DFT results

Q: What does PBE give for tetragonal chromium monoboride?
A: The density of states within about 0.2 eV of the Fermi level is 0.545 states/eV per atom.

Task: estimate the revPBE result for hexagonal N3NbTa2 (space group P-6, No. 174) (remark: doubtful).
Answer: density of states within about 0.2 eV of the Fermi level 0.110 states/eV per atom

Q: What does LDA give for rhombohedral CNbSiTa (space group R3m, No. 160)?
A: The density of states within about 0.2 eV of the Fermi level is 0.654 states/eV per atom.

Q: What does PBEsol give for orthorhombic CrN2Nb (space group Pmm2, No. 25) (uniaxial strain ε = +1.2% along [001])?
A: The density of states within about 0.2 eV of the Fermi level is 0.465 states/eV per atom, the mean Fermi velocity is 2.628 10⁵ m/s, the energy relative to the unstrained cell is 2.371 meV/atom and the uniaxial stress, positive in tension is 6.809 GPa.

Q: What does WC give for Pd (space group Fm-3m)?
A: The density of states within about 0.2 eV of the Fermi level is 2.111 states/eV per atom and the mean Fermi velocity is 2.897 10⁵ m/s.

Task: estimate the PBEsol result for tetragonal tungsten(IV) oxide (space group P42/mnm, No. 136) (same cell size and shape as RuO2).
Answer: density of states within about 0.2 eV of the Fermi level 0.733 states/eV per atom

Task: estimate the SCAN result for a freestanding sheet of Hf3S6Se2Ta.
Answer: density of states within about 0.2 eV of the Fermi level 0.279 states/eV per atom

Task: estimate the revPBE result for cubic GePb (space group F-43m, No. 216).
Answer: density of states within about 0.2 eV of the Fermi level 0.193 states/eV per atom and mean Fermi velocity 7.777 10⁵ m/s